Calculated properties

## Ge, P_Ge-Si_Ge complex, at the measured lattice, charge +1, atom: Ge with 1 P at 2.43 Å and 3 Ge at 2.46 to 2.47 Å, 2.4 Å from the defect
DFT-r2SCAN results
Ge Bader charge q (ground state): 0.15 e
change in Ge Bader charge relative to the perfect crystal: 0.15 e